Simulation summary

compound & symmetry & case & method & result \\
\hline
ScGeSbTe4 & Cmme, No. 67 & - & GGA-PBE & average volume per atom 30.9 Å3/atom \\
MgZnO2 & R3m & +1.6% biaxial strain in the (0001) plane, other dimensions held & GGA-PBE & average nearest-neighbour interatomic distance 2.010 Å; minimum first-shell distance around O 2.008 Å; maximum distance from O to its first-shell neighbors 2.035 Å \\
VSi & Amm2, No. 38 & uniaxial [001] strain of +0.5% & r²SCAN & density of electronic states g(E) within roughly 0.2 eV on either side of the Fermi level 0.510 states/eV per atom; average vF 4.707 10⁵ m/s \\
rosiaite-type CaSb2O6 & - & - & GGA-PBEsol & wavenumber of the lowest-lying optical phonon at the Brillouin zone centre (negative if imaginary) 136.6 cm⁻¹; ε∞ (isotropic average) 3.610; long-wavelength index of refraction (isotropic average) 1.900; double refraction (ne − no) -0.189 \\